Task: estimate the PET-OMAD-S (machine-learned potential) result for 4H-SiC (P63mc) (started as P63mc (form 1)).
Answer: energy difference ΔE with respect to the R3m phase 0.44 meV atom⁻¹